HISS gives a N interstitial defect (N_i) in IGZO (P2/m, #10) (ordered cations, spin moment of 0 μB in the +5 charge state and 1 μB in the +4 charge state) (remark: one charge is never the lowest (negative U); an unsure charge correction; such values missed their lab check) a vertical emission energy for radiative capture of an electron by the defect in charge state +5 of 1.63 eV and a vertical absorption energy for exciting a valence band electron to the defect at charge +5 of 2.41 eV.

RPBE-D3(0) on r2SCAN+rVV10 geometries predicts that a single O2 molecule on a pristine freestanding hexagonal SiO2 bilayer (in its well within the opening) has a total magnetization of 2 μ_B.